{"formula": "a shorted capacitor of polar (Pca21) Hf0.5Zr0.5O2 (001) between Ti-ended TiN(111) electrodes", "case": "8 cation planes thick, ordered alloy, rock-salt TiN strained to fit the film, single domain, polarization counted from cubic fluorite, with Ge in place of all the outermost cations at its top interface, polarized toward the top interface", "xc": "spin-polarized r²SCAN+rVV10 on geometries relaxed without spin", "remark": "the same calculation in HSE06 missed its lab check; an interface reacted", "electron barrier height for polarization directed away from the interface [eV]": 1.02, "electron injection barrier at the electrode to which the polarization points [eV]": 1.71, "φBp at the interface where P points from the electrode into the film [eV]": 3.63, "depth of the valence-band maximum below the electrode Fermi level (P toward the interface) [eV]": 2.93}